DFT results

| Formula | Case | Method | Remark | Et − Ev (+3/+2), a-In₃GaZn₂O₈ [eV] | Et − Ev (+3/+1), a-In₃GaZn₂O₈ [eV] |
|---|---|---|---|---|---|
| an O vacancy with added H near the interface of amorphous HfO2 on amorphous In3GaZn2O8 | 0.1 Å into the amorphous HfO2 from interface 1 | HISS | one site in one model; one charge is only metastable; the glass itself may hold the carrier; the passivant doesn't stay bonded at the defect; includes a wider rearrangement of the stack; the same calculation in HSE06 missed its lab check | 4.03 | 3.41 |